VTaO4 [Cmmm, orthorhombic]
functional: LDA
magnetic moment: 0.3 μB/atom